Computed values

When AgNb$_{2}$S$_{4}$ (P3m1) is calculated with r2SCAN+rVV10, the L* (CIELAB colour) is 65, the a* (CIELAB colour) is 0.00, the CIELAB b* (+ yellow, − blue) is -8 and the CIELAB chroma C* is 8.
When LaZnGa$_{2}$Al (I$\bar{4}$m2) is calculated with r2SCAN, the L* (CIELAB colour) is 80, the a* (CIELAB colour) is -1, the CIELAB b* (+ yellow, − blue) is 0.00 and the CIELAB chroma C* is 1.
We ran r2SCAN on CaPt$_{2}$Ga$_{2}$ (P4/nmm) and found that its L* (CIELAB colour) is 86, its a* (CIELAB colour) is -3, its CIELAB b* (+ yellow, − blue) is 11 and its CIELAB chroma C* is 11.
We ran r2SCAN on Pd$_{9}$AuSn$_{2}$ (P4/mmm) and found that its L* (CIELAB colour) is 82, its a* (CIELAB colour) is 2, its CIELAB b* (+ yellow, − blue) is 3 and its CIELAB chroma C* is 4.
We ran r2SCAN on Pt$_{8}$Ga$_{2}$Sb (C2/m) and found that its L* (CIELAB colour) is 79, its a* (CIELAB colour) is 1, its CIELAB b* (+ yellow, − blue) is 4 and its CIELAB chroma C* is 4.
We ran r2SCAN on HfZr$_{2}$Au$_{6}$ (C2/m) and found that its L* (CIELAB colour) is 76, its a* (CIELAB colour) is -1, its CIELAB b* (+ yellow, − blue) is 4 and its CIELAB chroma C* is 4.
When Mg3IrIn3Ge2 (P-62m) is calculated with r2SCAN, the L* (CIELAB colour) is 80, the a* (CIELAB colour) is 1, the CIELAB b* (+ yellow, − blue) is -1 and the CIELAB chroma C* is 1.
When ZrAs$_{2}$Se (P4mm) is calculated with r2SCAN+rVV10, the L* (CIELAB colour) is 73, the a* (CIELAB colour) is 6, the CIELAB b* (+ yellow, − blue) is 1 and the CIELAB chroma C* is 6.
When Ca3Ag2Si4 (C2/m) is calculated with r2SCAN, the L* (CIELAB colour) is 70, the a* (CIELAB colour) is 1, the CIELAB b* (+ yellow, − blue) is -2 and the CIELAB chroma C* is 2.
We ran r2SCAN on ScPtGa$_{5}$ (P4/mmm) and found that its L* (CIELAB colour) is 82, its a* (CIELAB colour) is -2, its CIELAB b* (+ yellow, − blue) is 2 and its CIELAB chroma C* is 3.
We ran r2SCAN on Pd$_{3}$PtCu$_{12}$ (P4/mmm) and found that its L* (CIELAB colour) is 83, its a* (CIELAB colour) is 1, its CIELAB b* (+ yellow, − blue) is 7 and its CIELAB chroma C* is 7.
When BaCu$_{5}$ZnP$_{2}$ (P4/mmm) is calculated with r2SCAN, the L* (CIELAB colour) is 69, the a* (CIELAB colour) is 6, the CIELAB b* (+ yellow, − blue) is 3 and the CIELAB chroma C* is 7.